First-principles data

According to DFT-r2SCAN, a neutral vacancy on the boron sublattice in AlB2-type ZrB2 (boron-rich, 24 atoms/cell) has a defect formation energy of 3.88 eV.

According to MACE-MPA-0 (machine-learned potential), a neutral vacancy on the carbon sublattice (site 3 of 3) in triclinic Si5C3 (P1, #1) (carbon-rich, 32 atoms/cell) has a defect formation energy of 1.28 eV.

According to DFT-PBE, neutral nitrogen at an interstitial site in hexagonal Ti6SeS5 (P-6m2, #187) (pure-element reservoirs, 36-atom supercell) (remark: doubtful: it includes the strain energy of another functional's geometry) has a defect formation energy of 1.40 eV.

At the r2SCAN+rVV10 level, neutral copper at an interstitial site in 2H-WSe2 (selenium-rich, 24 atoms/cell) (remark: doubtful: it includes the strain energy of another functional's geometry) shows a defect formation energy of 2.18 eV.

According to DFT-r2SCAN, a neutral vacancy on the cesium sublattice in cubic CsO4Cl (pure-element reservoirs, 24-atom supercell) (remark: doubtful: it includes the strain energy of another functional's geometry) has a defect formation energy of 6.61 eV.

At the DFT-PBEsol level, a neutral Sn vacancy in AuMnSn (F-43m) (24-atom cell, from the pure elements) shows a defect formation energy of 2.80 eV.

At the optB88-vdW level, a neutral vacancy on the bromine sublattice (site 2 of 6) in trigonal PbBr2 (P3m1, #156) (bromine-rich, 36 atoms/cell) (remark: doubtful: it includes the strain energy of another functional's geometry) shows a defect formation energy of 3.08 eV.

According to DFT (LDA), a neutral vacancy on the iridium sublattice in cubic Laves phase SrIr2 (strontium-rich, 24 atoms/cell) (remark: doubtful: it includes the strain energy of another functional's geometry) has a defect formation energy of 1.31 eV.

According to SevenNet-0 (machine-learned potential), neutral antimony on the indium site in orthorhombic InGaAlSb3 (Imm2, #44) (biaxially strained by +2% in the (100) plane (tetragonal {100}), cell of 30 atoms, relative to the elemental phases) has a defect formation energy of 0.70 eV.

At the DFT-PBEsol level, a neutral vacancy on the magnesium sublattice in cubic ordered Mg0.75Zn0.25O (Pm-3m, #221) (pure-element reservoirs, 32-atom supercell) shows a defect formation energy of 7.62 eV.

At the DFT-r2SCAN level, neutral mercury on the tellurium site in trigonal Hg3S2Te (P3m1, #156) (pure-element reservoirs, 24-atom supercell) (remark: doubtful: it includes the strain energy of another functional's geometry) shows a defect formation energy of 1.44 eV.

According to revTPSS, a neutral vacancy on the oxygen sublattice (site 2 of 2) in orthorhombic ordered Ge0.5Si0.5O2 (C2221, #20) (pure-element reservoirs, 24-atom supercell) (remark: doubtful: it includes the strain energy of another functional's geometry) has a defect formation energy of 3.78 eV.

At the DFT-r2SCAN level, a neutral vacancy on the molybdenum sublattice (site 2 of 3) in monoclinic ordered W0.25Mo0.75S0.25Te1.75 (Pm, #6) (pure-element reservoirs, 48-atom supercell) (remark: doubtful: it includes the strain energy of another functional's geometry) shows a defect formation energy of 2.32 eV.

At the rev-vdW-DF2 level, a neutral vacancy on the hydrogen sublattice in beta-CdH2O2 (pure-element reservoirs, 30-atom supercell) shows a defect formation energy of 2.75 eV.

At the PBE+D4 level, a neutral Cl vacancy in CsICl2 (R-3m) (32-atom cell, from the pure elements) (remark: doubtful: it includes the strain energy of another functional's geometry) shows a defect formation energy of 1.75 eV.

At the DFT-PBEsol level, a neutral vacancy on the iridium sublattice in orthorhombic TiIrO4 (Cmmm, #65) (pure-element reservoirs, 24-atom supercell) shows a defect formation energy of 3.32 eV.

According to DFT (LDA), a neutral vacancy on the iodine sublattice in hexagonal LaIBr (P-6m2, #187) (pure-element reservoirs, 24-atom supercell) (remark: doubtful: it includes the strain energy of another functional's geometry) has a defect formation energy of 3.71 eV.

According to DFT-PBEsol, a neutral vacancy on the nitrogen sublattice (next to 2 Ti and 4 Zr) in orthorhombic ordered Zr0.5Ti0.5N (Pmmn, #59) (pure-element reservoirs, 32-atom supercell) (remark: doubtful: it includes the strain energy of another functional's geometry) has a defect formation energy of 3.31 eV.

According to DFT-PBEsol, a neutral K vacancy in antifluorite K2O (Fm-3m) (48-atom cell, K-rich) has a defect formation energy of 1.65 eV.

At the PET-OMat-S (machine-learned potential) level, neutral tantalum on the molybdenum site in hexagonal MoTaS4 (P-6m2, #187) (pure-element reservoirs, 24-atom supercell) (remark: doubtful: it includes the strain energy of another functional's geometry) shows a defect formation energy of -0.63 eV.

At the rev-vdW-DF2 level, a neutral Bi vacancy in GeBiSbTe4 (R3m) (28-atom cell, from the pure elements) shows a defect formation energy of 1.95 eV.

According to DFT-r2SCAN, a neutral V-on-Mo antisite in VMoB4 (Pmmm) (24-atom cell, from the pure elements) (remark: doubtful: it includes the strain energy of another functional's geometry) has a defect formation energy of -1.62 eV.

At the PBEsol+D3(BJ) level, a neutral vacancy on the oxygen sublattice in tetragonal BeO (P42/mnm, #136) (beryllium-rich, 32 atoms/cell) (remark: doubtful: it includes the strain energy of another functional's geometry) shows a defect formation energy of 2.11 eV.

According to PET-OMat-S (machine-learned potential), a neutral N vacancy (site 3 of 4) in In3AlN4 (R3m) (32-atom cell, from the pure elements) has a defect formation energy of 1.66 eV.